Computed values

In<sub>4</sub>AlPAs<sub>4</sub> (Cm, monoclinic), biaxial ε<sub>∥</sub> = -3%, (010) plane
functional: DFT-PBEsol
strain energy per atom: 17.76 meV/atom
mean biaxial stress (tension positive): -3.595 GPa

Ti3Ni3Al2 (Pm), +2% biaxial strain in the (001) plane
functional: SevenNet-0 (machine-learned potential)
strain energy per atom: 3.908 meV/atom
mean biaxial stress (tension positive): 2.073 GPa